Calculated properties

formula, system, method, result
gaseous SiHBr2, name: dibromosilyl radical, ωB97M-V//ωB97X-D3(BJ), Si 3p share of the orbital emptied by vertical ionization 43 %; Br 4p share of the orbital emptied by vertical ionization 31 %; Si 3s share of the orbital emptied by vertical ionization 17 %; H 1s share of the orbital emptied by vertical ionization 6 %; root-mean-square radius of the orbital emptied by vertical ionization 1.9 Å
gaseous SiMe2Br, name: bromodimethylsilicon, ωB97M-V//ωB97X-D3(BJ), Si 3p share of the orbital emptied by vertical ionization 53 %; Si 3s share of the orbital emptied by vertical ionization 14 %; Br 4p share of the orbital emptied by vertical ionization 13 %; C 2p share of the orbital emptied by vertical ionization 7 %; H 1s share of the orbital emptied by vertical ionization 7 %; root-mean-square radius of the orbital emptied by vertical ionization 1.8 Å